harmonic transition-state theory on rev-vdW-DF2 run on the reaction CH3F* → CH3* + F* on Cu(111) (remark: this method missed its lab check on barriers) finished: log10 of the forward rate constant in s⁻¹ (200 °C) = -0.1, log10 of the forward rate constant in s⁻¹ (300 °C) = 2.3, log10 of the forward rate constant in s⁻¹ (400 °C) = 4.0, log10 of the backward rate constant in s⁻¹ (300 °C, per site at unit coverages) = 0.7, log10 of the reaction probability per collision from the gas (300 °C) = -10.4
HSE06 run on diamond cubic silicon (space group Fd-3m), Mn_i defect, charge 0, spin 3/2, about C3v symmetry, nucleus: Si with 4 Si at 2.36 to 2.42 Å and 1 Mn at 2.70 Å, 2.7 Å from the atom with the most spin, mean of 3 alike finished: net spin on the atom (in its Voronoi cell) = -0.022 electrons, net s spin on the atom (in its PAW sphere) = 0.001 electrons, net d spin on the atom (in its PAW sphere) = -0.002 electrons
scalar-relativistic PBE0 run on C–Al pair (neutral atoms, isolated), for the lowest-energy unrestricted determinant found (remark: unlike r2SCAN's) finished: net number of unpaired spins (1.5 Å apart) = 3
r²SCAN-D4/SMD//B3LYP-D4 run on aqueous cleavage of the Si-O bond of SiH-O at a corner of the cage Si4O6, whose other corners bear H (a cluster model of hydrogen silsesquioxane) by OH⁻, 3 additional explicit water molecules, 1 M etchant, associative mechanism (remark: this method missed its lab check; rough, as its top isn't a saddle) finished: Gibbs energy barrier at 25 °C (largest rise from the reactants or any minimum reached first) = 40.2 kJ/mol, log10 of the Eyring rate per bond in s⁻¹ (25 °C, 1 mol/L of etchant) = 5.8
r2SCAN run on a-HfO2/a-SiO2 between TiN(001) electrodes with 1.7 extra O atoms per nm², O atom (bonded to 2 Hf at 2.09 to 2.31 Å, 1 Ti at 2.19 Å and 1 La at 2.34 Å; bonded to the added La; 2.1 Å into the amorphous HfO2 from the electrode's outer plane) at La on Hf's site (2.9 Å into the amorphous HfO2 from the electrode's outer plane) in a stack (remark: one small model of the interface; includes a wider rearrangement of the stack) finished: Bader charge of O (ground state) = -1.38 e, gain of electrons on the atom with a core hole (in the bands within about 1 eV of the Fermi level) = -0.01
r2SCAN run on amorphous oxide with a metal composition of In:Ga:Zn = 5:1:6, In atom (bonded to 5 O; 3.45 Å from the defect) at an O vacancy holding one H (charge +1; as H on metal; the missing O was bonded to 1 In, 1 Ga and 1 Zn; nearest metals Ga at 1.8 Å, In at 2.0 Å, Zn at 2.8 Å, In at 3.4 Å and Zn at 3.7 Å) (remark: such values missed their lab check, which had only other elements; a learned potential made the glass) finished: quadrupole coupling C_Q of ¹¹⁵In = -209 MHz, field-gradient asymmetry η = 0.89
LAK run on Cu3Au-type HfIr3, crystal structure from r2SCAN finished: mean Fermi velocity = 6.22 ×10⁵ m/s
HSE06 run on a-Al2O3-coated a-InGaZn4O7, added N atom (bonded to 1 H at 1.00 Å, 1 Ga at 1.88 Å, 1 Al at 1.90 Å and 1 Zn at 1.95 Å; 0.4 Å into the amorphous Al2O3 from the interface) at an O vacancy with added NH (charge 0; at the interface) in a stack (remark: one small model of the interface; includes a wider rearrangement of the stack; atoms move off their sites) finished: intrinsic-atomic-orbital (IAO) charge of N (ground state) = -1.06 e
r2SCAN run on Mo on Ta's site in amorphous Ru37Ta37N26, mean over sites (remark: a learned potential made the glass) finished: Bader charge of Mo = 1.10 e, Bader volume of Mo = 13.8 Å³, magnetic moment of Mo = 0.0 μB, distance from Mo to its nearest atom = 2.05 Å
LAK on r²SCAN geometries run on amorphous InGaZnO4 with a low mass density of 5.53 g cm⁻³, Ga atom (bonded to 4 O; 3.65 Å from the defect) at an O vacancy (charge +2; the missing O was bonded to 2 In and 2 Ga; nearest metals In at 2.3 Å, Ga at 2.5 Å, In at 2.6 Å, Ga at 3.0 Å and Ga at 3.3 Å) (remark: such values missed their lab check; a learned potential made the glass) finished: quadrupole coupling C_Q of ⁷¹Ga = 22.7 MHz
transition-state theory on CCSD(T)//PBE0-D3(BJ) with Lindemann falloff run on gas-phase reaction Si(CH3)3(OH) → Si(CH3)2(O) + CH4 (remark: the same calculation in ωB97M-V missed its lab check on main-group rates) finished: log10 of the rate constant in s⁻¹ (300 °C, in 100 Pa of N2) = -11.4
DD-r²SCAN run on monoclinic hafnia, Hg_Hf defect, total magnetization (μB): 1 for q = -3, 0 for q = -4, metastable minimum for q = -3 (remark: one charge is never the lowest (negative U); it has rearranged away from the named sites) finished: transition level above valence band (-3/-4) = 4.37 eV, transition level below conduction band (-3/-4) = 2.21 eV
r2SCAN run on indium phosphide (InP) (space group F-43m), tensile loading in the [100] direction, uniaxial stress state finished: distance between the In-P neighbours that the load stretches most (at 12.5% tensile strain) = 2.609 Å, distance between the In-P neighbours that the load stretches most (at 15% tensile strain) = 2.624 Å, distance between the In-P neighbours that the load stretches most (at 17.5% tensile strain) = 2.640 Å, distance between the In-P neighbours that the load stretches most (at 20% tensile strain) = 2.658 Å, distance between the In-P neighbours that the load stretches most (at 22.5% tensile strain) = 2.678 Å, distance between the In-P neighbours that the load stretches most (at 25% tensile strain) = 2.698 Å
B3LYP-D4/C-PCM with 12 explicit outer waters run on aqueous species Ga(C3H3NS)(H2O)5³⁺, octahedral, singlet, ligand bound by 1 ring N; ligand, in any protonation state: thiazole finished: mean bond length from Ga to the ligand's ring N = 2.063 Å, mean bond length from Ga to water = 1.998 Å, number of hydrogen bonds donated to the outer waters = 10, number of hydrogen bonds accepted from the outer waters = 0.00
optB88-vdW//PBE0-D3(BJ) run on gas-phase reaction Co(acac)3 → Co(acac)2 + acac, acac: acetylacetonate (remark: not checked against measurements) finished: reaction enthalpy at 298 K = 295.5 kJ/mol
CCSD(T)//PBE0-D3(BJ) run on gas-phase reaction TiCp2Cl2 + HF → TiCp2FCl + HCl (remark: not checked against measurements) finished: reaction enthalpy at 298 K = -1.8 kJ/mol
rev-vdW-DF2 run on bare (0001)-oriented α-Al2O3 substrate, ordered monolayer of the phosphonic acid C18H39O3P (R-PO(OH)2 → RPO3H* + H*, R = octadecyl, H* on a surface anion) (remark: this kind of calculation missed its lab check; at one density or more, protons moved, so the layer isn't quite the equation's product; at one density or more, includes a rearrangement of the surface) finished: packing density with the lowest energy per molecule (out of 2.56, 3.41 and 5.11) = 2.56 molecules/nm²
HISS run on α-quartz SiO2 (space group P3221), P on Si's site next to a vacancy of O, net spin 0 μB at charge +3 and 1 μB at charge +2, in a metastable form at charge +2 (remark: it has rearranged away from the named sites; the pair isn't bound at some charges; an unsure charge correction; this method missed its lab check) finished: transition level above valence band (+3/+2) = 3.91 eV, transition level below conduction band (+3/+2) = 5.06 eV
r2SCAN run on V_O + F near the interface of a-SiO2 on a-InGaZnO4, in the amorphous SiO2, 0.3 Å away from interface 1 (remark: one site in one model; shallow levels aren't counted) finished: stable charge across the gap of amorphous InGaZnO4 = 1 e
HSE06 at r²SCAN's lattice run on beta-Si3N4 (space group P63/m), P on Si's site next to interstitial H, charge 0, Cs symmetry, local vibrational mode: the 3rd highest of 3, mostly of atoms other than the defect's H, in a phonon gap (remark: its lab check passed, but had no case like this) finished: harmonic wavenumber = 804 cm-1
PBE0-D3(BJ) run on gaseous ZnH(NH2) finished: dipole moment = 0.82 D, HOMO energy = -6.85 eV, theoretical HOMO-LUMO gap = 6.47 eV, zero-point energy = 81.0 kJ/mol, standard entropy at 298 K = 260 J/(mol K), harmonic wavenumber of the strongest infrared band = 325 cm-1
r²SCAN + a Boltzmann size-effect model run on B2 ScRu (space group Pm-3m), (001) top surface, current along [100], single crystal with fully diffuse surfaces (remark: not checked against measurements; its bulk resistivity comes from a calculation that missed its lab check) finished: square-wire resistivity at 295 K (5 nm wide) = 14.5 μΩ cm, square-wire resistivity at 295 K (10 nm wide) = 10.6 μΩ cm, square-wire resistivity at 295 K (20 nm wide) = 8.58 μΩ cm
r²SCAN+rVV10//rev-vdW-DF2 run on CH3NCH2 adspecies on the Al termination of Al3Ta(110) (remark: the same calculation in rev-vdW-DF2 missed its lab check on binding energies) finished: harmonic free energy of adsorption at 10 Pa (200 °C) = -0.29 eV, harmonic free energy of adsorption at 10 Pa (300 °C) = -0.01 eV, harmonic free energy of adsorption at 10 Pa (400 °C) = 0.26 eV
r²SCAN+rVV10 run on polar orthorhombic HfO2 with Ti substituting for 6.25% of the cations, (111) film under +3% biaxial strain, one quasirandom Hf30Ti2O64 supercell, lowest of the unconstrained polarization-reversal paths found, 32 f.u. reversed (remark: the saddle is unconfirmed) finished: volume per cation site (at the transition state) = 35.08 Å³, theoretical band gap (at the transition state) = 3.8 eV
r²SCAN+rVV10 run on free-standing (001) slab of tetragonal (P42/nmc) ZrO2 with 2 cation layers, 2 adsorbed H2O per face per 26 Å² surface unit cell, indices based on a 3.6 × 3.6 × 5.2 Å unit cell (remark: not checked against measurements; the film left that phase as it relaxed, and what it became depends on the search) finished: effective coordination number in cation layer 1 (counted from the surface, mean of both faces) = 7.4
PBE0-D3(BJ)/SMD//B3LYP-D4 run on the aqueous cleavage of the Si-N bond of Si(NH2)3-NHSiH3 (a cluster model of silicon nitride) by acid hydrolysis with H3O⁺, 3 further explicit waters, etchant at 1 mol/L, an alternative to the lowest path found, associative path (remark: this method missed its lab check; ωB97M-V's Si-N barriers are far below those from measured etch rates) finished: Gibbs energy barrier at 25 °C (largest rise from the reactants or any minimum reached first) = 65.7 kJ/mol
transition-state theory on HSE06-D3(BJ)//r²SCAN+rVV10 run on wurtzite CoO(0001) with 5.7 bridging OH per nm² (a model of native cobalt oxide), reaction MoCl5 → MoCl4* + Cl* at a full inhibitor layer of aniline (bound by aniline + OH* → C6H6N* + H2O; 3.6 per nm²), less one molecule per cell,, cell footprint 1.40 nm², gas pressure set to 10 Pa (remark: not checked against measurements; a higher saddle may lie on the way; a product has no bond to the surface, and might desorb; from a constrained structure, not a true saddle; its electronic state is in doubt; with estimated vibrations) finished: log10 of the net rate per site in s⁻¹, ignoring competing reactions (250 °C) = 4.1, log10 of the net rate per site in s⁻¹, ignoring competing reactions (400 °C) = 4.1, log10 of the net rate per site in s⁻¹, ignoring competing reactions (550 °C) = 4.0
HSE06 on r²SCAN geometries run on amorphous indium zinc oxide with an atomic In:Zn ratio of 5:1, Zn atom (neighbours O at 1.94, 1.96 and 1.96 Å; nearest metal In at 2.77 Å; 2.12 Å from the defect) at an O vacancy (charge +1; the missing O was bonded to 2 In and 1 Zn; nearest metals In at 1.6 Å, Zn at 2.1 Å, In at 2.5 Å, In at 2.6 Å and Zn at 2.7 Å) (remark: a learned potential made the glass; it may ionize in a larger cell; this form is never the stable one in HSE06) finished: net s spin on the atom (in its PAW sphere) = 0.020 electrons, net p spin on the atom (in its PAW sphere) = 0.028 electrons, net d spin on the atom (in its PAW sphere) = 0.013 electrons
transition-state theory on HSE06-D3(BJ)//r²SCAN+rVV10 with a ωB97M-V cluster correction run on otherwise H-terminated Ge(110), reaction Si2H6(g) → Si2H5* + H* (dissociative adsorption) at two bonded surface atoms (bare Ge and bare Ge), surface cell area 1.36 nm² (remark: r2SCAN+rVV10 missed its lab check on barriers) finished: log10 of the rate of crossing the barrier in s⁻¹ (from the gas at 1 Torr, per free site, 300 °C) = -1.7, log10 of the rate of crossing the barrier in s⁻¹ (from the gas at 1 Torr, per free site, 400 °C) = -1.2, log10 of the rate of crossing the barrier in s⁻¹ (from the gas at 1 Torr, per free site, 500 °C) = -0.8, log10 of the rate constant of crossing the barrier in s⁻¹ (from the adsorbed state, 300 °C) = 4.5, log10 of the rate constant of crossing the barrier in s⁻¹ (from the adsorbed state, 400 °C) = 5.6, log10 of the rate constant of crossing the barrier in s⁻¹ (from the adsorbed state, 500 °C) = 6.4
ωB97M-V//PBE0-D3(BJ) run on gas-phase reaction Ir(thd)(chd) → Ir(thd) + chd, chd: 1,3-cyclohexadiene, thd: 2,2,6,6-tetramethyl-3,5-heptanedionato (remark: not checked against measurements) finished: bond dissociation enthalpy at 298 K = 403.9 kJ/mol, Gibbs energy of reaction at 298 K and 1 bar = 345 kJ/mol, Gibbs energy of reaction at 500 K and 1 bar = 303 kJ/mol, Gibbs energy of reaction at 700 K and 1 bar = 261 kJ/mol
r2SCAN run on w-Al0.75Sc0.25N:Y with Y at 4.17% of cation sites, zero stress, one Al34Sc12Y2N48 special quasirandom structure (SQS) finished: longitudinal sound speed along c at open circuit = 9.07 km/s
r2SCAN run on wurtzite gallium nitride (space group P63mc), As_N defect, q = 0 finished: Bader charge of Ga (mean over 4 atoms 2.3 Å from the defect's centre) = 1.42 e, Bader charge of Ga (one atom 3.2 Å from the defect's centre) = 1.63 e, Bader charge of N (mean over 10 atoms 3.3 Å from the defect's centre) = -1.61 e, Bader charge of Ga (one atom 3.7 Å from the defect's centre) = 1.62 e, Bader charge of N (one atom 5.2 Å from the defect's centre) = -1.63 e